Simulation summary

InTi3Se6 (space group R-3) by r2SCAN+rVV10 => nearest-neighbour Ti–Se distance 2.55 Å, nearest-neighbour In–Se distance 3.12 Å
La2Rh3ZnAs4 (space group P-4m2) by r2SCAN meta-GGA => nearest-neighbour Rh–As distance 2.46 Å, nearest-neighbour Zn–As distance 2.58 Å, nearest-neighbour La–As distance 3.26 Å
NaGaH3 (space group P2_1/c) by r2SCAN meta-GGA => nearest-neighbour Ga–H distance 1.60 Å, nearest-neighbour Na–H distance 2.19 Å
Tm5Ru2O12 (space group C2/m) by r2SCAN meta-GGA => nearest-neighbour Ru–O distance 1.92 Å, nearest-neighbour Tm–O distance 2.18 Å
YPaN2Te (space group I4mm) by r2SCAN meta-GGA => nearest-neighbour Pa–N distance 2.19 Å, nearest-neighbour Y–N distance 2.31 Å, nearest-neighbour Y–Te distance 3.47 Å
TlCrP2S7 (space group C2) by r2SCAN meta-GGA => nearest-neighbour P–S distance 2.01 Å, nearest-neighbour Cr–S distance 2.42 Å, nearest-neighbour Tl–S distance 3.37 Å
BaPoO3 (space group P2_1/m) by r2SCAN meta-GGA => nearest-neighbour Po–O distance 1.99 Å, nearest-neighbour Ba–O distance 2.72 Å
PdPt2Zn8 (space group Immm) by r2SCAN meta-GGA => nearest-neighbour Pt–Zn distance 2.59 Å, nearest-neighbour Pd–Zn distance 2.60 Å, NN Zn–Zn separation 2.65 Å
V4GeSiC2 (space group P-6m2) by r2SCAN meta-GGA => nearest-neighbour V–C distance 2.03 Å, nearest-neighbour V–Si distance 2.53 Å, nearest-neighbour V–Ge distance 2.60 Å
La4BiTe7 (space group P-4m2) by r2SCAN+rVV10 => nearest-neighbour Bi–Te distance 3.20 Å, NN Te–Te separation 3.20 Å, nearest-neighbour La–Te distance 3.31 Å
C8N4S3 (space group P21/c) by r2SCAN+rVV10 => nearest-neighbour C–N distance 1.16 Å, NN C–C separation 1.36 Å, nearest-neighbour N–S distance 1.63 Å, nearest-neighbour C–S distance 1.73 Å
Nb6O (space group C2/m) by r2SCAN meta-GGA => nearest-neighbour Nb–O distance 2.07 Å
Pd2Pt9Ag (space group P4/mmm) by r2SCAN meta-GGA => nearest-neighbour Pd–Pt distance 2.77 Å, NN Pt–Pt separation 2.77 Å, nearest-neighbour Pt–Ag distance 2.78 Å
La2Cl5 (space group P2_1/m) by r2SCAN+rVV10 => nearest-neighbour La–Cl distance 2.86 Å
Ti2TaMn2 (space group Cmcm) by r2SCAN meta-GGA => nearest-neighbour Ti–Mn distance 2.47 Å, nearest-neighbour Ta–Mn distance 2.54 Å
La2PuO6 (space group Immm) by r2SCAN meta-GGA => nearest-neighbour Pu–O distance 2.12 Å, nearest-neighbour La–O distance 2.41 Å